DFT results

## (010) CoPTe surface [P21/c], 11.5 Å film
HSE06 hybrid DFT results
remark: doubtful: it includes the strain energy of another functional's geometry
surface energy: 1.22 J/m²